Formula & Case & Functional & Remark & Result \\
\hline
gas-phase conversion of Al(CH$_3$)$_2$Cl to Al(CH$_3$O)(CH$_3$)Cl via protonolysis by CH$_3$OH with release of CH$_4$ & - & ωB97X-D3(BJ) & - & activation entropy at 298 K and 1 bar relative to the separated reactants on the singlet surface -166.6 J/(mol K); ZPVE term in the enthalpy barrier for the singlet channel with respect to infinitely separated reactants -2.9 kJ/mol \\
D022 TaNi$_3$ & - & LAK & not checked against measurements & areal ballistic conductance for transport normal to the (001) plane 0.545 ×10¹⁵ S/m²; areal ballistic conductance for transport normal to the (100) plane 0.519 ×10¹⁵ S/m²; areal ballistic conductance for transport normal to the (110) plane 0.565 ×10¹⁵ S/m²; areal ballistic conductance for transport normal to the (101) plane 0.531 ×10¹⁵ S/m²; areal ballistic conductance for transport normal to the (111) plane 0.567 ×10¹⁵ S/m²; ⟨G/A⟩ in the ballistic limit, averaged over all plane normals 0.552 ×10¹⁵ S/m² \\
octafluorocyclobutane adsorbed on amorphous Al2O3 with 7.2 OH per nm² & coverage 0.90 per nm², intact & HSE06-D3//r2SCAN+rVV10 & not checked against measurements; one small patch, and a learned potential made the glass; the surface is metastable, as it has a lower form; a bond of the surface opens & electronic adsorption energy ΔE$_{ads}$, exothermic negative -0.59 eV \\
Ru(0001) surface with a 1/4 ML p(2×2) oxygen adlayer in hcp hollow sites & surface Ru atom (bonded to 9 Ru, and to Cl of the adsorbate; 1.2 Å below the adsorbate-free surface's top heavy atom; one of 2 alike) beside the adsorbed product of the step MoO2Cl2 → MoO2Cl* + Cl*, surface coverage 0.99 nm⁻² & PBEsol ΔSCF on r2SCAN+rVV10 geometries & its lab check passed, but had no case like this; the product may have lower forms & Ru 3d5/2 core-level binding energy (CLBE, Fermi-level reference, aligned to one measured peak) 279.62 eV; Ru 3d5/2 core-level shift with respect to the substrate line -0.38 eV \\
Ti_Mo in Mo$_3$Si(110) (Si-terminated, site depth 1.5 Å) & - & r2SCAN+rVV10 on rescaled rev-vdW-DF2 geometries & the same calculation in rev-vdW-DF2 missed its lab check on pure metals & substitution energy E$_{sub}$ (Ti on the Mo site, elemental solid reference states) -0.85 eV; E$_{seg}$ (vs. equivalent site 4.1 Å deep, negative when this site is preferred) 0.02 eV \\
single C adatom per surface supercell on the Si-terminated (001) face of MnP-structured NiSi & as-cut spacing of 0.59 Å from the top layer to the (Ni) layer below, A = 103 Å² per surface cell & PBEsol + Boltzmann transport & the same calculation in r2SCAN missed its lab check on pure metals; the bare face reconstructs in this cell & surface diffuseness 1 − p (0 = fully specular) 0.638; excess resistivity × film thickness per surface, thick-film limit, mean over current directions 11.07 μΩ cm nm; (ρ − ρ$_{bulk}$)·d per surface of a thick film, current parallel to [010] 14.53 μΩ cm nm; (ρ − ρ$_{bulk}$)·d per surface of a thick film, current parallel to [100] 7.61 μΩ cm nm; per-defect diffuse scattering cross section 22.3 Å²; surface-defect resistivity increase times thickness, referred to the clean surface, per 1 nm⁻² of defects 3.87 μΩ cm nm \\
reaction TaI5(g) + 9/2 SiH3N(CH3)2(g) → TaSi2(s) + 9/2 CH3NCH2(g) + 5/2 SiI2(g) + 9 H2(g) & - & CCSD(T) with measured sublimation enthalpies and rev-vdW-DF2's formation energy of the solid & - & change in enthalpy on reaction, ΔH, at 298 K 7.58 eV \\
splitting of a free TiF$_2$(OH)$_2$ molecule into neutral TiF(OH)$_2$ and F fragments & - & B2GP-PLYP-D3(BJ)//ωB97X-D3(BJ) & not checked against measurements & bond dissociation energy at 0 K 5.75 eV \\
a free-standing (0001) film of 4 cation layers cut from wurtzite (P63mc) AlN & bare, faces named by its polarization as cut & HSE06 on r2SCAN+rVV10 geometries & not checked against measurements; the film left that phase as it relaxed, and what it became depends on the search & surface excess energy per unit area relative to the parent crystal, averaged over both sides 2.195 J m-2; E$_{rel}$ (ref. bulk WZ, P63mc) 570.7 meV per cation; vacuum level (VL) offset of the +P face with respect to the −P face -0.02 eV \\
S-site C in free-standing 1T-HfS$_2$ single layer & - & r2SCAN+rVV10+SOC & the same atoms are lower as another defect; one charge is never the lowest in HSE06 (negative U); such values missed their lab check & E(0/-) - E$_{VBM}$ 0.79 eV; E$_{CBM}$ - E(0/-) 0.78 eV; ε(0/-1) vs. vacuum -5.85 eV \\
first intermediate in the aqueous cleavage of the Al-O bond of Al(OH)2(H2O)-OSi(OH)3 (a cluster model of a silicate of Al) by HCl & 3 further explicit waters, etchant at 1 mol/L, its parts already together, a path on which the metal first binds the new group; at this point: with the bond whole and a new group other than water on the metal & B3LYP-D4/C-PCM & - & interatomic distance r(Al-O) for the bond to the departing group 1.727 Å; length of the new Al-Cl bond 2.164 Å; angle between the newly formed bond and the leaving-group bond 111 degrees \\
gas-phase reaction Co(MeCp)(cod) + H2 → CoH(cod) + MeCpH & cod: 1,5-cyclooctadiene & PBE0-D3(BJ) & not checked against measurements; a ground state's spin is unsure & 298 K reaction enthalpy 193.1 kJ/mol; entropy of reaction at 298 K and 1 bar 116 J/(mol K) \\
(H$_2$)_i in a-In$_2$O$_3$ & mean over sites beside voids & HSE06 + transition-state theory with r2SCAN prefactors & a learned potential made the glass; not checked against measurements & log10 rate constant (s⁻¹) for the lowest-barrier conversion of H$_2$ into one metal-bound H and a hydroxyl, q = 0, T = 100 °C 8.0; log10 rate constant (s⁻¹) for the lowest-barrier conversion of H$_2$ into one metal-bound H and a hydroxyl, q = 0, T = 250 °C 9.1; log10 rate constant (s⁻¹) for the lowest-barrier conversion of H$_2$ into one metal-bound H and a hydroxyl, q = 0, T = 400 °C 9.8 \\
short-circuited Ir(111)/Hf$_{0.5}$Zr$_{0.5}$O$_2$(111)/Ir(111) capacitor with the film in the ferroelectric Pca2_1 phase & ferroelectric: ordered alloy, 4 cation layers, single domain, electrodes: FCC Ir strained to the ferroelectric, interfaces: abrupt, polarization reference: cubic fluorite & r2SCAN+rVV10 & not checked against measurements; rough, as the film has no bulk-like middle & mid-film out-of-plane polarization as a fraction of the bulk value 109 % \\
NH$_3$/CoSi$_2$(111), clean surface, Si-Co-Si trilayer termination & molecular adsorption, coverage 0.91 nm⁻² & r2SCAN+rVV10 & - & net QTAIM charge of the adsorbate 0.02 e; ΔΦ -1.12 eV \\
[TeO$_2$(OH)(H$_2$O)]⁻ = [TeO$_2$(OH)$_2$]²⁻ + H⁺ (aqueous) & - & PBE0-D3(BJ)/SMD//B3LYP-D4 with 12 explicit outer waters & the same calculation in ωB97M-V/SMD missed its lab check; the method's mean absolute error on like measurements is 2.2 log units & pK_a at 25 °C 11.6 \\